Relaxed structures from a DFT study of Ir on Co's site at the basal ⟨a⟩ edge dislocation in Co (P63/mmc)

They can include metastable forms and reference structures, such as a clean host or a free molecule. Learned potentials proposed many of the starting structures, and made any amorphous part.

The defect in the dipole's cell (Co743Ir, net moment 1233.8 μB), relaxed in RPBE with the first 500 atoms held:
744
Lattice="39.1538 0 0 0.0682 24.4975 2.1788 0 0 8.7151" pbc="T T T"
Co 9.427 5.296 0.511
Co 12.111 5.293 0.528
Co 4.012 5.225 0.642
Co 6.728 5.303 0.561
Co 14.832 5.261 0.603
Co 19.924 0.987 0.742
Co 38.115 0.956 0.746
Co 1.569 1.085 0.725
Co 17.309 1.12 0.718
Co 4.181 1.202 0.7
Co 14.694 1.227 0.691
Co 6.795 1.272 0.68
Co 9.428 1.291 0.673
Co 12.07 1.279 0.676
Co 25.227 4.828 0.71
Co 27.77 4.785 0.712
Co 30.311 4.782 0.713
Co 32.853 4.818 0.712
Co 22.678 4.904 0.705
Co 35.397 4.888 0.71
Co 20.113 5.01 0.694
Co 37.952 4.985 0.704
Co 1.378 5.101 0.686
Co 17.511 5.135 0.667
Co 27.724 0.73 0.791
Co 30.327 0.726 0.792
Co 25.126 0.775 0.777
Co 32.924 0.762 0.779
Co 35.516 0.841 0.763
Co 22.529 0.862 0.76
Co 5.88 9.446 0.857
Co 10.704 9.447 0.927
Co 8.297 9.457 0.914
Co 13.114 9.45 0.887
Co 8.098 3.301 1.234
Co 10.758 3.294 1.22
Co 2.815 3.167 1.345
Co 16.056 3.208 1.316
Co 5.452 3.277 1.287
Co 13.414 3.287 1.257
Co 29.032 2.748 1.447
Co 23.881 2.838 1.432
Co 26.457 2.773 1.443
Co 31.605 2.765 1.446
Co 34.178 2.823 1.438
Co 21.295 2.939 1.408
Co 36.756 2.914 1.421
Co 0.197 3.033 1.391
Co 18.688 3.068 1.37
Co 31.555 6.834 1.409
Co 34.058 6.886 1.416
Co 36.555 6.968 1.428
Co 39.034 7.077 1.449
Co 36.426 11.074 1.426
Co 36.335 15.195 1.408
Co 19.091 7.109 1.463
Co 2.326 7.209 1.496
Co 16.668 7.256 1.538
Co 38.873 11.199 1.466
Co 2.159 11.333 1.507
Co 38.774 15.333 1.453
Co 2.073 15.455 1.482
Co 4.541 15.55 1.504
Co 7.018 15.61 1.521
Co 9.498 15.634 1.53
Co 11.977 15.621 1.527
Co 14.454 15.571 1.511
Co 4.726 7.351 1.606
Co 4.603 11.448 1.552
Co 7.053 11.51 1.598
Co 9.497 11.519 1.625
Co 11.937 11.513 1.614
Co 14.385 11.471 1.573
Co 7.105 7.394 1.748
Co 14.284 7.38 1.679
Co 9.499 7.357 1.81
Co 11.901 7.366 1.789
Co 8.084 5.301 2.708
Co 10.768 5.293 2.689
Co 13.466 5.29 2.739
Co 2.685 5.163 2.847
Co 16.184 5.202 2.819
Co 5.364 5.279 2.782
Co 34.017 8.931 2.846
Co 36.408 13.135 2.837
Co 36.248 17.255 2.838
Co 23.828 0.813 2.948
Co 21.228 0.921 2.93
Co 36.815 0.895 2.934
Co 0.264 1.021 2.915
Co 2.875 1.147 2.892
Co 18.617 1.054 2.909
Co 5.487 1.244 2.867
Co 16.001 1.18 2.883
Co 8.109 1.286 2.854
Co 10.75 1.288 2.852
Co 13.384 1.26 2.861
Co 26.499 4.802 2.89
Co 29.041 4.779 2.891
Co 31.582 4.795 2.891
Co 34.124 4.849 2.89
Co 23.953 4.862 2.887
Co 36.673 4.933 2.886
Co 0.084 5.042 2.875
Co 21.398 4.954 2.88
Co 18.818 5.07 2.862
Co 36.488 9.019 2.867
Co 38.945 9.135 2.894
Co 2.234 9.27 2.934
Co 38.848 13.268 2.879
Co 2.138 13.397 2.919
Co 38.682 17.392 2.898
Co 2 17.507 2.923
Co 4.494 17.596 2.936
Co 14.507 17.618 2.94
Co 6.996 17.656 2.944
Co 9.501 17.681 2.947
Co 12.005 17.668 2.946
Co 1.774 21.559 2.94
Co 17.234 21.588 2.938
Co 4.356 21.657 2.92
Co 6.929 21.723 2.91
Co 12.077 21.736 2.91
Co 14.652 21.68 2.919
Co 9.502 21.751 2.907
Co 26.424 0.747 2.964
Co 29.026 0.724 2.973
Co 31.626 0.739 2.966
Co 34.22 0.796 2.95
Co 16.754 9.315 2.956
Co 4.665 9.403 2.997
Co 14.325 9.43 3.032
Co 4.591 13.5 2.958
Co 14.402 13.522 2.971
Co 7.047 13.562 2.987
Co 9.499 13.581 2.998
Co 11.949 13.57 2.994
Co 35.703 21.3 3.024
Co 38.328 21.434 2.974
Co 9.501 9.449 3.107
Co 7.091 9.462 3.068
Co 11.908 9.45 3.091
Co 6.774 3.299 3.437
Co 9.428 3.297 3.399
Co 12.088 3.293 3.412
Co 1.503 3.099 3.549
Co 17.375 3.14 3.523
Co 4.133 3.23 3.496
Co 14.736 3.26 3.465
Co 25.169 2.801 3.617
Co 27.744 2.755 3.625
Co 30.319 2.752 3.626
Co 32.892 2.789 3.622
Co 22.59 2.884 3.6
Co 35.466 2.864 3.609
Co 19.995 3.001 3.57
Co 38.051 2.971 3.586
Co 32.807 6.855 3.591
Co 35.308 6.923 3.6
Co 37.798 7.02 3.615
Co 1.109 7.141 3.646
Co 35.2 11.022 3.585
Co 37.65 11.134 3.625
Co 37.553 15.265 3.612
Co 0.845 15.397 3.647
Co 3.142 19.59 3.646
Co 15.861 19.616 3.647
Co 5.689 19.667 3.643
Co 8.231 19.712 3.642
Co 10.772 19.718 3.642
Co 13.314 19.685 3.644
Co 36.955 23.383 3.635
Co 0.411 23.512 3.613
Co 18.601 23.545 3.607
Co 3.012 23.633 3.595
Co 5.606 23.722 3.579
Co 13.402 23.739 3.573
Co 15.998 23.662 3.589
Co 8.2 23.768 3.565
Co 10.802 23.773 3.561
Co 17.873 7.18 3.671
Co 3.531 7.281 3.721
Co 0.939 11.266 3.665
Co 3.38 11.396 3.708
Co 15.61 11.429 3.727
Co 3.305 15.506 3.672
Co 5.779 15.585 3.692
Co 8.258 15.627 3.706
Co 10.738 15.632 3.709
Co 13.216 15.601 3.699
Co 37.147 19.369 3.677
Co 0.583 19.487 3.654
Co 31.726 23.219 3.678
Co 34.343 23.275 3.661
Co 15.473 7.331 3.782
Co 5.828 11.487 3.755
Co 8.277 11.519 3.794
Co 10.717 11.517 3.803
Co 13.16 11.499 3.775
Co 5.916 7.396 3.861
Co 13.095 7.382 3.925
Co 8.299 7.373 3.97
Co 10.701 7.354 3.988
Co 6.728 5.302 4.919
Co 9.427 5.296 4.868
Co 12.111 5.294 4.886
Co 14.694 1.227 5.049
Co 6.795 1.272 5.037
Co 9.428 1.291 5.031
Co 12.07 1.279 5.034
Co 1.378 5.101 5.043
Co 17.511 5.135 5.024
Co 4.011 5.226 4.999
Co 14.831 5.261 4.96
Co 35.254 8.971 5.035
Co 37.628 13.2 5.037
Co 27.724 0.73 5.149
Co 25.126 0.775 5.135
Co 32.924 0.762 5.137
Co 35.516 0.841 5.121
Co 22.529 0.862 5.118
Co 19.924 0.987 5.099
Co 38.115 0.956 5.104
Co 1.569 1.085 5.083
Co 17.309 1.12 5.075
Co 4.181 1.202 5.058
Co 25.227 4.828 5.067
Co 27.77 4.785 5.07
Co 30.311 4.782 5.07
Co 32.853 4.818 5.07
Co 22.678 4.904 5.063
Co 35.397 4.888 5.068
Co 20.113 5.01 5.052
Co 37.952 4.985 5.061
Co 37.719 9.074 5.058
Co 1.014 9.201 5.09
Co 3.45 9.34 5.14
Co 0.915 13.334 5.078
Co 3.363 13.453 5.117
Co 37.459 17.326 5.054
Co 0.76 17.452 5.092
Co 3.245 17.555 5.109
Co 5.744 17.63 5.119
Co 13.257 17.647 5.123
Co 8.248 17.673 5.125
Co 10.753 17.679 5.126
Co 0.477 21.499 5.134
Co 3.067 21.612 5.108
Co 15.941 21.639 5.106
Co 5.642 21.695 5.093
Co 8.215 21.742 5.087
Co 10.789 21.749 5.087
Co 13.364 21.713 5.092
Co 30.327 0.726 5.15
Co 5.88 9.446 5.214
Co 15.539 9.382 5.171
Co 13.114 9.45 5.245
Co 5.819 13.536 5.153
Co 8.274 13.576 5.174
Co 10.724 13.579 5.176
Co 13.175 13.552 5.164
Co 34.384 21.243 5.232
Co 37.018 21.367 5.176
Co 10.704 9.447 5.285
Co 8.297 9.457 5.272
Co 5.452 3.278 5.645
Co 8.099 3.301 5.591
Co 10.759 3.294 5.577
Co 13.414 3.287 5.615
Co 0.197 3.033 5.748
Co 18.688 3.068 5.727
Co 2.815 3.167 5.703
Co 16.056 3.208 5.674
Co 6.902 23.75 5.75
Co 9.5 23.775 5.739
Co 12.103 23.761 5.744
Co 29.031 2.748 5.805
Co 23.881 2.838 5.789
Co 26.457 2.773 5.801
Co 31.605 2.765 5.803
Co 34.178 2.823 5.795
Co 21.295 2.939 5.766
Co 36.756 2.914 5.778
Co 31.555 6.834 5.767
Co 34.058 6.886 5.774
Co 36.555 6.968 5.786
Co 19.091 7.109 5.82
Co 39.034 7.077 5.806
Co 36.426 11.074 5.784
Co 38.873 11.199 5.823
Co 36.335 15.195 5.766
Co 38.774 15.333 5.81
Co 2.073 15.455 5.839
Co 38.447 19.429 5.842
Co 1.865 19.542 5.828
Co 4.416 19.633 5.823
Co 6.96 19.694 5.821
Co 9.501 19.72 5.82
Co 12.043 19.706 5.822
Co 14.587 19.655 5.824
Co 33.036 23.24 5.85
Co 35.649 23.324 5.827
Co 38.261 23.447 5.803
Co 19.906 23.478 5.797
Co 1.712 23.575 5.783
Co 17.298 23.608 5.777
Co 4.309 23.683 5.766
Co 14.7 23.706 5.76
Co 2.326 7.209 5.854
Co 16.668 7.256 5.895
Co 2.159 11.333 5.865
Co 4.603 11.448 5.91
Co 14.385 11.471 5.93
Co 4.541 15.55 5.861
Co 7.018 15.61 5.879
Co 9.498 15.634 5.888
Co 11.977 15.621 5.884
Co 14.454 15.571 5.869
Co 35.831 19.305 5.878
Co 4.726 7.352 5.964
Co 14.284 7.38 6.036
Co 7.053 11.51 5.956
Co 9.497 11.519 5.982
Co 11.937 11.513 5.972
Co 7.105 7.393 6.106
Co 11.901 7.366 6.147
Co 9.498 7.357 6.167
Co 10.768 5.293 7.047
Co 5.364 5.28 7.14
Co 8.084 5.301 7.065
Co 13.467 5.29 7.097
Co 2.875 1.147 7.249
Co 5.487 1.244 7.225
Co 16.001 1.18 7.24
Co 8.109 1.286 7.211
Co 10.75 1.288 7.21
Co 13.385 1.26 7.218
Co 26.499 4.802 7.247
Co 29.041 4.779 7.249
Co 31.582 4.795 7.249
Co 34.124 4.849 7.248
Co 23.953 4.862 7.244
Co 36.673 4.933 7.244
Co 0.084 5.042 7.233
Co 21.398 4.954 7.237
Co 18.818 5.07 7.22
Co 2.685 5.163 7.205
Co 16.184 5.202 7.176
Co 34.017 8.931 7.204
Co 36.488 9.019 7.225
Co 36.408 13.135 7.194
Co 38.848 13.268 7.237
Co 36.248 17.255 7.195
Co 26.424 0.747 7.322
Co 29.026 0.724 7.33
Co 31.626 0.739 7.323
Co 23.828 0.813 7.305
Co 34.22 0.796 7.308
Co 21.228 0.921 7.288
Co 36.815 0.895 7.292
Co 0.264 1.021 7.273
Co 18.617 1.054 7.266
Co 38.945 9.135 7.252
Co 2.234 9.27 7.291
Co 16.754 9.314 7.314
Co 2.138 13.397 7.276
Co 4.591 13.5 7.315
Co 14.402 13.522 7.328
Co 7.047 13.562 7.345
Co 38.682 17.392 7.256
Co 2 17.507 7.28
Co 4.494 17.596 7.293
Co 14.507 17.618 7.297
Co 6.996 17.656 7.302
Co 9.501 17.681 7.305
Co 12.005 17.668 7.304
Co 38.328 21.434 7.332
Co 1.774 21.558 7.298
Co 17.234 21.588 7.296
Co 4.356 21.658 7.278
Co 6.929 21.723 7.268
Co 12.077 21.736 7.267
Co 14.652 21.68 7.276
Co 9.502 21.751 7.265
Co 4.665 9.403 7.354
Co 14.325 9.43 7.389
Co 7.091 9.461 7.426
Co 11.908 9.45 7.449
Co 9.499 13.581 7.356
Co 11.949 13.57 7.351
Co 35.703 21.3 7.382
Co 9.501 9.449 7.464
Co 6.773 3.299 7.794
Co 9.428 3.296 7.756
Co 12.088 3.293 7.769
Co 14.736 3.26 7.823
Co 19.995 3.001 7.927
Co 38.051 2.971 7.944
Co 1.503 3.099 7.906
Co 17.375 3.14 7.881
Co 4.133 3.23 7.853
Co 32.807 6.855 7.948
Co 35.2 11.022 7.943
Co 5.605 23.722 7.937
Co 13.402 23.739 7.93
Co 15.998 23.662 7.947
Co 8.2 23.768 7.922
Co 10.802 23.773 7.919
Co 25.169 2.801 7.975
Co 27.744 2.755 7.982
Co 30.319 2.752 7.983
Co 32.892 2.789 7.979
Co 22.59 2.884 7.958
Co 35.466 2.864 7.967
Co 35.308 6.923 7.958
Co 37.798 7.02 7.973
Co 1.109 7.141 8.003
Co 17.873 7.18 8.028
Co 37.65 11.134 7.982
Co 0.939 11.266 8.022
Co 37.553 15.265 7.969
Co 0.845 15.397 8.005
Co 3.305 15.506 8.03
Co 5.779 15.585 8.049
Co 37.147 19.368 8.035
Co 0.583 19.487 8.012
Co 3.142 19.59 8.003
Co 15.861 19.616 8.005
Co 5.689 19.667 8
Co 8.231 19.712 7.999
Co 10.772 19.718 8
Co 13.314 19.685 8.001
Co 31.726 23.219 8.035
Co 34.343 23.275 8.018
Co 36.955 23.383 7.993
Co 0.411 23.512 7.971
Co 18.601 23.545 7.965
Co 3.012 23.633 7.953
Co 3.531 7.281 8.078
Co 15.473 7.33 8.139
Co 3.38 11.396 8.066
Co 15.61 11.429 8.085
Co 5.828 11.487 8.112
Co 13.16 11.5 8.132
Co 8.258 15.627 8.063
Co 10.738 15.632 8.067
Co 13.216 15.601 8.056
Co 5.916 7.397 8.218
Co 8.276 11.519 8.152
Co 10.717 11.517 8.16
Co 8.298 7.372 8.327
Co 10.701 7.354 8.346
Co 13.095 7.382 8.282
Co 35.254 8.971 9.392
Co 37.719 9.074 9.416
Co 1.014 9.201 9.448
Co 37.628 13.2 9.395
Co 0.915 13.334 9.435
Co 37.459 17.326 9.411
Co 0.76 17.452 9.449
Co 5.642 21.695 9.45
Co 8.215 21.742 9.444
Co 10.789 21.749 9.444
Co 13.364 21.713 9.449
Co 3.45 9.34 9.498
Co 15.539 9.382 9.529
Co 3.363 13.453 9.475
Co 5.819 13.536 9.511
Co 8.274 13.576 9.531
Co 10.724 13.579 9.534
Co 13.175 13.551 9.521
Co 3.245 17.555 9.466
Co 5.744 17.63 9.477
Co 13.257 17.647 9.48
Co 8.248 17.673 9.482
Co 10.753 17.679 9.484
Co 37.018 21.367 9.533
Co 0.477 21.499 9.492
Co 3.066 21.612 9.465
Co 15.941 21.639 9.463
Co 34.384 21.243 9.589
Co 1.712 23.575 10.14
Co 17.298 23.608 10.134
Co 4.309 23.683 10.124
Co 6.902 23.75 10.108
Co 14.7 23.706 10.117
Co 9.5 23.776 10.097
Co 12.103 23.761 10.102
Co 35.831 19.305 10.236
Co 38.447 19.429 10.2
Co 1.865 19.542 10.185
Co 4.416 19.632 10.18
Co 6.96 19.694 10.178
Co 9.501 19.72 10.178
Co 12.043 19.706 10.179
Co 14.587 19.655 10.181
Co 33.036 23.24 10.207
Co 35.649 23.324 10.184
Co 38.261 23.447 10.16
Co 19.906 23.478 10.154
Co 26.547 6.839 1.409
Co 29.051 6.816 1.407
Co 24.046 6.897 1.416
Co 21.555 6.987 1.431
Co 26.616 10.928 1.359
Co 29.067 10.914 1.356
Co 31.518 10.927 1.363
Co 24.161 10.989 1.386
Co 33.973 10.979 1.388
Co 21.71 11.093 1.432
Co 21.795 15.217 1.404
Co 19.268 11.229 1.477
Co 16.83 11.37 1.524
Co 19.364 15.362 1.455
Co 16.917 15.484 1.487
Co 29.087 17.149 2.54
Co 31.484 17.117 2.579
Co 26.688 17.167 2.577
Co 26.649 12.959 2.739
Co 29.084 12.974 2.728
Co 31.521 12.98 2.745
Co 33.861 17.12 2.708
Co 24.27 17.172 2.698
Co 24.104 8.943 2.847
Co 26.582 8.884 2.83
Co 29.061 8.861 2.823
Co 31.54 8.878 2.83
Co 24.159 13.016 2.784
Co 33.967 13.028 2.789
Co 21.722 13.152 2.837
Co 21.887 17.28 2.836
Co 21.637 9.036 2.87
Co 19.188 9.166 2.904
Co 19.288 13.297 2.883
Co 16.849 13.428 2.929
Co 19.461 17.422 2.898
Co 16.995 17.535 2.925
Co 22.459 21.326 3.026
Co 19.834 21.464 2.974
Co 25.1 21.232 3.086
Co 27.758 21.213 3.131
Co 30.414 21.201 3.129
Co 33.064 21.208 3.083
Co 27.935 15.048 3.425
Co 30.307 15.046 3.432
Co 27.845 10.917 3.539
Co 30.294 10.916 3.537
Co 32.705 15.041 3.48
Ir 25.458 15.068 3.484
Co 27.799 6.823 3.587
Co 30.303 6.82 3.587
Co 22.798 6.939 3.602
Co 25.295 6.865 3.591
Co 20.318 7.044 3.623
Co 32.746 10.947 3.553
Co 22.93 11.034 3.592
Co 25.388 10.956 3.554
Co 20.486 11.159 3.633
Co 22.967 15.148 3.553
Co 35.125 15.126 3.555
Co 20.568 15.292 3.615
Co 21.213 23.411 3.631
Co 18.049 11.302 3.679
Co 18.138 15.427 3.653
Co 15.685 15.532 3.679
Co 34.491 19.245 3.731
Co 23.669 19.273 3.744
Co 21.009 19.397 3.681
Co 18.419 19.518 3.657
Co 26.45 23.231 3.676
Co 29.09 23.211 3.683
Co 23.828 23.298 3.658
Co 26.393 19.232 3.812
Co 29.079 19.206 3.846
Co 31.768 19.196 3.811
Co 27.879 17.134 4.733
Co 30.282 17.135 4.729
Co 32.671 17.1 4.812
Co 25.485 17.19 4.848
Co 27.856 12.983 4.916
Co 30.296 12.977 4.911
Co 32.741 12.997 4.945
Co 25.342 8.909 5.018
Co 27.82 8.868 5.005
Co 30.299 8.867 5.004
Co 32.779 8.9 5.016
Co 22.869 8.984 5.038
Co 25.403 12.983 4.97
Co 22.95 13.095 4.997
Co 35.189 13.075 4.992
Co 20.51 13.226 5.039
Co 23.096 17.2 4.961
Co 35.05 17.182 4.96
Co 20.411 9.099 5.065
Co 17.969 9.239 5.106
Co 18.071 13.366 5.085
Co 15.626 13.48 5.13
Co 20.686 17.353 5.053
Co 18.233 17.482 5.093
Co 15.752 17.581 5.112
Co 18.531 21.53 5.133
Co 23.777 21.272 5.234
Co 21.144 21.395 5.177
Co 26.428 21.217 5.294
Co 29.084 21.204 5.316
Co 31.742 21.198 5.288
Co 31.493 15.038 5.63
Co 29.09 15.05 5.605
Co 26.618 10.931 5.725
Co 29.068 10.918 5.714
Co 31.518 10.928 5.721
Co 33.973 10.979 5.746
Co 26.686 15.049 5.674
Co 24.225 15.098 5.726
Co 33.91 15.071 5.695
Co 26.547 6.839 5.767
Co 29.051 6.816 5.765
Co 24.046 6.897 5.774
Co 21.555 6.987 5.789
Co 24.157 10.988 5.752
Co 21.708 11.097 5.789
Co 19.267 11.231 5.835
Co 21.798 15.218 5.764
Co 19.365 15.362 5.814
Co 16.917 15.484 5.846
Co 19.71 19.459 5.845
Co 17.138 19.571 5.83
Co 25.137 23.257 5.848
Co 22.519 23.35 5.824
Co 16.83 11.37 5.882
Co 22.325 19.33 5.881
Co 27.769 23.217 5.859
Co 30.41 23.209 5.86
Co 27.735 19.204 6.017
Co 30.419 19.2 6.014
Co 33.13 19.204 5.951
Co 25.019 19.255 5.972
Co 29.08 17.145 6.9
Co 31.48 17.117 6.936
Co 26.68 17.126 6.957
Co 26.633 12.99 7.113
Co 29.075 12.98 7.087
Co 31.517 12.981 7.103
Co 33.965 13.029 7.147
Co 33.859 17.12 7.065
Co 24.293 17.151 7.076
Co 24.104 8.941 7.207
Co 26.58 8.883 7.19
Co 29.06 8.863 7.181
Co 31.539 8.879 7.188
Co 21.638 9.039 7.228
Co 24.176 13.044 7.155
Co 21.73 13.156 7.196
Co 19.292 13.298 7.241
Co 21.897 17.279 7.191
Co 19.188 9.167 7.262
Co 16.851 13.428 7.287
Co 19.465 17.421 7.256
Co 16.996 17.535 7.283
Co 19.835 21.464 7.332
Co 33.065 21.208 7.44
Co 22.46 21.326 7.383
Co 25.102 21.235 7.452
Co 27.755 21.207 7.487
Co 30.416 21.201 7.485
Co 30.288 15.046 7.788
Co 32.698 15.042 7.837
Co 25.456 15.058 7.841
Co 27.886 15.051 7.796
Co 27.798 6.822 7.944
Co 30.303 6.82 7.944
Co 25.295 6.863 7.948
Co 27.843 10.921 7.894
Co 30.292 10.918 7.894
Co 32.745 10.948 7.91
Co 22.933 11.038 7.946
Co 25.388 10.959 7.91
Co 23.014 15.149 7.903
Co 35.123 15.126 7.912
Co 22.798 6.938 7.959
Co 20.318 7.044 7.98
Co 20.488 11.16 7.99
Co 18.049 11.302 8.037
Co 20.586 15.292 7.969
Co 18.144 15.427 8.009
Co 15.687 15.532 8.037
Co 21.012 19.396 8.038
Co 18.42 19.517 8.014
Co 26.452 23.232 8.034
Co 29.09 23.21 8.039
Co 23.827 23.297 8.015
Co 21.212 23.411 7.988
Co 34.491 19.244 8.089
Co 23.663 19.272 8.099
Co 26.393 19.212 8.175
Co 29.083 19.207 8.2
Co 31.77 19.196 8.168
Co 27.881 17.146 9.093
Co 30.286 17.137 9.085
Co 25.485 17.118 9.176
Co 32.672 17.101 9.17
Co 25.406 13.01 9.304
Co 27.858 12.979 9.27
Co 30.298 12.976 9.268
Co 32.742 12.997 9.301
Co 22.948 13.091 9.348
Co 35.189 13.075 9.349
Co 23.092 17.205 9.311
Co 35.05 17.182 9.317
Co 25.342 8.906 9.374
Co 27.822 8.867 9.361
Co 30.3 8.867 9.361
Co 32.779 8.9 9.373
Co 22.868 8.984 9.394
Co 20.41 9.099 9.422
Co 20.508 13.225 9.396
Co 18.071 13.366 9.442
Co 20.684 17.354 9.409
Co 17.969 9.239 9.463
Co 15.626 13.48 9.488
Co 18.233 17.482 9.45
Co 15.752 17.58 9.469
Co 21.144 21.393 9.534
Co 18.531 21.53 9.49
Co 31.742 21.198 9.645
Co 23.778 21.267 9.595
Co 26.428 21.214 9.65
Co 29.088 21.209 9.67
Co 31.494 15.038 9.986
Co 24.215 15.094 10.013
Co 26.688 15.056 9.961
Co 29.092 15.052 9.959
Co 33.91 15.071 10.052
Co 22.331 19.33 10.245
Co 19.71 19.459 10.202
Co 17.138 19.571 10.187
Co 27.769 23.217 10.217
Co 30.411 23.211 10.218
Co 22.52 23.349 10.181
Co 25.137 23.257 10.204
Co 25.035 19.231 10.312
Co 33.13 19.204 10.31
Co 27.75 19.219 10.369
Co 30.423 19.203 10.372
